DFT results

LaZnIn2 (Cmcm) was studied in r²SCAN, where its DOS(EF) equals 0.47 per eV per atom. AuPtBaSb2 (P21/m, #11) was studied in r²SCAN+rVV10, where its maximum ρλ over the transport axes equals 41.1 ×10⁻¹⁶ Ω m². Within r²SCAN, Sr6CaH12 (R-3) is found to have a Sr 4d contribution to N(EF) in states per eV per Sr atom of 0.50, a Ca 3d contribution to N(EF) in states per eV per Ca atom of 0.48 and a H 1s contribution to N(EF) in states per eV per H atom of 0.014. Within r²SCAN, Rh2NiLa6 (P21/c, #14) is found to have a shortest La–Ni distance of 2.68 Å and a shortest La–Rh distance of 2.84 Å. AgYBaTe2Se (C2/m, #12) was studied in r²SCAN+rVV10, where its electron DOS effective mass equals 0.84 m0, its effective density of states for electrons at room temperature equals 1.9e+19 cm⁻³, its energy separation to the next conduction band equals 0.34 eV, its effective mass of a hole (m*h) equals 0.49 m0, its density of states effective mass of holes equals 0.69 m0 and its Nv at room temperature equals 1.4e+19 cm⁻³. Cr3Zn2MgO8 (R-3m, #166) was studied in r²SCAN, where its mean Cr spin magnetic moment including the spin polarization it induces equals 2.66 μ_B. Within r²SCAN, AgCo2Hf2 (P4/mbm, #127) is found to have a computed energy band gap of 0.0 eV. Within r²SCAN+U, Pu3YBa4O12 (P-1, #2) is found to have an average Ba Bader charge of 1.58 e, an average Y Bader charge of 2.21 e, an average Pu Bader charge of 2.44 e and an average O Bader charge of -1.32 e. Within r²SCAN, Ru4Hf3Sc (Pmmm, #47) is found to have an absorptive part of the interband relative permittivity at 0.5 eV of 16, an absorptive part of the interband relative permittivity at 0.75 eV of 11, an absorptive part of the interband relative permittivity at 1 eV of 6.8, an absorptive part of the interband relative permittivity at 1.25 eV of 12, an absorptive part of the interband relative permittivity at 1.5 eV of 22 and an absorptive part of the interband relative permittivity at 2 eV of 23. GaZn2Rh4Fe (P4/mmm, #123) was studied in r²SCAN, where its magnetic moment at the Fe site equals 3.46 μ_B and its magnetic moment at the Rh site equals 0.34 μ_B. Zn3PdLa2Ge4 (P-4m2, #115) was studied in r²SCAN, where its La 5d contribution to N(EF) in states per eV per La atom equals 0.43, its La 4f contribution to N(EF) in states per eV per La atom equals 0.097, its Pd 4d contribution to N(EF) in states per eV per Pd atom equals 0.25, its Zn 3d contribution to N(EF) in states per eV per Zn atom equals 0.014, its Ge 4s contribution to N(EF) in states per eV per Ge atom equals 0.044 and its Ge 4p contribution to N(EF) in states per eV per Ge atom equals 0.32. Within r²SCAN+U, Sr2Cu2GaAlO7 (Ima2) is found to have a computed lowest direct bandgap of 1.96 eV. GaAg3La3 (C2/m, #12) was studied in r²SCAN, where its net spin moment equals 0.1 μB/atom. ZrCu2 (P6/mmm) was studied in r²SCAN, where its ħω_p (intraband, unscreened) equals 4.40 eV, its minimum unscreened plasma energy over polarizations equals 4.19 eV, its lowest plasmon frequency equals 14.03 eV, its −ε1/ε2 at 633 nm equals 0.60, its αs (opaque sample) equals 36 % and its luminous transmittance T_lum for a 10 nm thin film equals 22 %. Within r²SCAN+rVV10, Ag2GeTeS2 (Imm2, #44) is found to have an energy above the convex hull of 37 meV atom⁻¹, a cohesive energy of the solid of 3.38 eV per atom, a ρ of 5.35 g cm⁻³ and a heat of formation with spin-orbit effects included of -0.201 eV per atom. Within r²SCAN, Ga2Sc4O (P21/m, #11) is found to have a shortest Sc–O distance of 2.02 Å and a shortest Sc–Ga distance of 2.79 Å.